DFT results

1. S⁺ fragment ion production via e⁻ + GeS2 → GeS + S⁺ + 2e⁻ in the gas phase: CCSD(T)//ωB97X-D3(BJ) (remark: not checked against measurements) 0 K thermochemical limit for the reaction 12.86 eV
2. the gas-phase dissociative electron attachment e⁻ + RhCp(C2H4)(CO) → RhCp(C2H4)⁻ + CO: B2GP-PLYP-D3(BJ)//ωB97X-D3(BJ) (remark: not checked against measurements) 0 K thermochemical limit for the reaction 1.39 eV
3. dissociative electron capture by gaseous SiFClBr2 to give SiFClBr⁻ and atomic bromine: B2GP-PLYP-D3(BJ)//ωB97X-D3(BJ) (remark: not checked against measurements) 0 K thermochemical limit for the reaction 1.11 eV
4. the gas-phase dissociative electron attachment e⁻ + TaCl3(NMe2) → TaCl2(NMe2)⁻ + Cl: PBE0-D3(BJ)//ωB97X-D3(BJ) (remark: not checked against measurements; a ground state's spin is unsure) 0 K thermochemical limit for the reaction 3.86 eV